First-principles data

At the SCAN+rVV10 level, MgCo₂ (#227) shows a density of states within about 0.2 eV of the Fermi energy of 0.804 states/eV per atom, an electron spin polarization in an energy window around EF of -61.36 % and a largest on-site spin moment of 1.727 Bohr magnetons. According to DFT (PBEsol), Sc₄CoNi₃ (#25) has a density of states within about 0.2 eV of the Fermi energy of 0.817 states/eV per atom. According to r2SCAN meta-GGA, CoPt₃Ni₂Si₃ (#44) (+1.5% uniaxial strain along [001]) has a density of states within about 0.2 eV of the Fermi energy of 0.645 states/eV per atom, a total energy per atom referenced to zero strain of 1.608 meV/atom and a uniaxial stress (tension positive) of 2.375 GPa. According to mBEEF, Au₅Zn₄Ge (#123) has a density of states within about 0.2 eV of the Fermi energy of 0.221 states/eV per atom. At the r2SCAN meta-GGA level, In₃Ba₂SrAsSb₂ (#38) shows a density of states within about 0.2 eV of the Fermi energy of 0.424 states/eV per atom. At the MS2 level, PtAuPb2 (P-3m1) shows a density of states within about 0.2 eV of the Fermi energy of 0.451 states/eV per atom and an average Fermi velocity of 8.442 10⁵ m/s. According to DFT-LDA, Nb₂TaMo (#225) has a density of states within about 0.2 eV of the Fermi energy of 1.018 states/eV per atom and an average Fermi velocity of 6.214 10⁵ m/s. According to optB86b-vdW, ZrTaSnS₆ (#8) has a density of states within about 0.2 eV of the Fermi energy of 0.252 states/eV per atom. At the HSE06 hybrid DFT level, CoNi4Al5 (P3m1) (at 2 GPa) shows a density of states within about 0.2 eV of the Fermi energy of 0.298 states/eV per atom, an electron spin polarization in an energy window around EF of -15.81 % and a largest on-site spin moment of 1.878 Bohr magnetons. At the MS-B86bl level, Hf3RuC2N2 (R-3m) (on the lattice of Hf3TaC2N2) (remark: doubtful: the average over energy may be far from the value at the Fermi level itself, and can even change the other way) shows a density of states within about 0.2 eV of the Fermi energy of 0.376 states/eV per atom. According to optPBE-vdW, Ti₃NbC₂N₂ (#166) (on the lattice of Zr3NbC2N2) has a density of states within about 0.2 eV of the Fermi energy of 0.518 states/eV per atom. According to HISS, Pd₇Cd (#225) (+2.4% biaxial strain in the (110) plane) has a density of states within about 0.2 eV of the Fermi energy of 0.814 states/eV per atom, a total energy per atom referenced to zero strain of 7.649 meV/atom and an average in-plane stress (tensile positive) of 3.426 GPa. According to r2SCAN meta-GGA, Ag₂CuAl₃ (#123) has a density of states within about 0.2 eV of the Fermi energy of 0.331 states/eV per atom. At the DFT (PBEsol) level, Ti4InPbN2 (P-6m2) (-2.4% biaxial strain in the (0001) plane) shows a density of states within about 0.2 eV of the Fermi energy of 0.654 states/eV per atom, a total energy per atom referenced to zero strain of 10.61 meV/atom and an average in-plane stress (tensile positive) of -3.398 GPa. According to HSE06 hybrid DFT, ordered MnAl₁.₅Ga₁.₅ (#21) (+1.2% biaxial strain in the (001) plane) has a density of states within about 0.2 eV of the Fermi energy of 0.354 states/eV per atom, an electron spin polarization in an energy window around EF of -15.63 % and a largest on-site spin moment of 4.127 Bohr magnetons. According to HSE06 hybrid DFT, Au₇Ni₂ (#162) (-1% uniaxial strain along [1-100]) has a density of states within about 0.2 eV of the Fermi energy of 0.387 states/eV per atom, a total energy per atom referenced to zero strain of 0.613 meV/atom and a uniaxial stress (tension positive) of -1.129 GPa. According to rev-vdW-DF2, CrRu₂ (#12) (+1.2% biaxial strain in the (001) plane) has a density of states within about 0.2 eV of the Fermi energy of 1.063 states/eV per atom. According to MS2, HfGe (Immm) (on the lattice of TaGe) has a density of states within about 0.2 eV of the Fermi energy of 0.864 states/eV per atom and an average Fermi velocity of 3.932 10⁵ m/s. According to HSE06 hybrid DFT, MgCdHg2Te4 (P4mm) has a density of states within about 0.2 eV of the Fermi energy of 0.377 states/eV per atom. According to DFT (PBEsol), Ni₅In₂Bi (#139) has a density of states within about 0.2 eV of the Fermi energy of 0.687 states/eV per atom, a Voigt–Reuss–Hill shear modulus of 39.49 GPa, a VRH Young's modulus of 108.4 GPa, an elastic constant C11 of 159.1 GPa, an elastic constant C12 of 134.5 GPa and an elastic constant C13 of 129.6 GPa. At the HSE06 hybrid DFT level, Sr₄CuAg₃Zn₂ (#8) (+2% biaxial strain in the (001) plane, other dimensions held) shows a density of states within about 0.2 eV of the Fermi energy of 0.453 states/eV per atom, a total energy per atom referenced to zero strain of 4.597 meV/atom and an average in-plane stress (tensile positive) of 1.230 GPa. At the OFR2 level, ZrPdGe (#186) shows a density of states within about 0.2 eV of the Fermi energy of 0.280 states/eV per atom and a ΔE relative to Pnma of 80.95 meV/atom. According to DFT-LDA, CoPtNi₆ (#187) has a density of states within about 0.2 eV of the Fermi energy of 1.637 states/eV per atom, an electron spin polarization in an energy window around EF of -75.00 % and a largest on-site spin moment of 1.753 Bohr magnetons. At the rMS-RPBEl level, MnTe₂ (manganese ditelluride) (#166) (-2.4% biaxial strain in the (0001) plane, other dimensions held) shows a density of states within about 0.2 eV of the Fermi energy of 0.485 states/eV per atom, an electron spin polarization in an energy window around EF of 40.01 % and a largest on-site spin moment of 3.266 Bohr magnetons. Experimentally, unstrained MnTe2 (pyrite, Pa-3) has an ordered moment of 5 μB (for Mn).